DFT results

Within PET-MAD-S 1.6 (machine-learned potential), SrAgBi [P6_3mc] is found to have a formation energy of -0.7 eV per atom.

TaVSi4 [P4/nmm] (2:2 superlattice) was studied in rMS-RPBEl, where its formation energy equals -0.4 eV per atom.

Sr2In2Sn3 [C2/m] was studied in r²SCAN, where its formation energy equals -0.5 eV per atom.

Within GGA-PBEsol, CdAt2 [I-42d] is found to have a formation energy of -0.6 eV per atom.

Within r²SCAN, BaAg2Al [Cmcm] is found to have a formation energy of -0.2 eV per atom.

ZrVTe4 [P-3m1] (1 + 1 superlattice) was studied in BEEF-vdW, where its formation energy equals -0.6 eV per atom.

PdAuIn3 [P2/c] (2:2 superlattice) was studied in PET-OMat-S (machine-learned potential), where its formation energy equals -0.3 eV per atom.

Within r²SCAN+rVV10, FeIr2Co [P4/mmm] (remark: doubtful) is found to have a formation energy of 0.0 eV per atom.

Na2SrSeS [P3m1] (1:1 superlattice) was studied in WC (remark: doubtful: it includes the strain energy of another functional's geometry), where its formation energy equals -1.6 eV per atom.

Within r²SCAN, ordered Mo1.5W1.5Ge [R32] (1:1 superlattice) is found to have a formation energy of 0.0 eV per atom.

Within LDA, Nb2AgRuIr2Cu2 [Pmmm] (1:1 superlattice) (remark: doubtful: it includes the strain energy of another functional's geometry) is found to have a formation energy of -0.1 eV per atom.

GdLuO3 [P3m1] (1:1 superlattice) was studied in GGA-PBEsol, where its formation energy equals -3.6 eV per atom.

ordered In0.5Ga0.25Al0.25Sb0.5As0.5 [Cm] (4:4 superlattice) was studied in r²SCAN, where its formation energy equals -0.3 eV per atom.

Within PET-MAD-S 1.6 (machine-learned potential), Y3GaN [Pm-3m] is found to have a formation energy of -1.2 eV per atom.

YScAu2Cd2 [P4mm] (2:2 superlattice) was studied in r²SCAN, where its formation energy equals -0.6 eV per atom.

NiPtO4 [P-3m1] (1 + 1 superlattice) was studied in rVV10, where its formation energy equals -0.7 eV per atom.